{"formula": "Nb₄W₅", "sg": "#139", "case": "(100) slab, 9.6 Å film", "xc": "HSE", "remark": "doubtful: it includes the strain energy of another functional's geometry", "surface energy per unit area [J m⁻²]": 3.89}
{"formula": "LaZnIn", "sg": "P63mc", "xc": "r²SCAN", "lattice parameter a [Å]": 4.774, "lattice constant c [Å]": 7.842}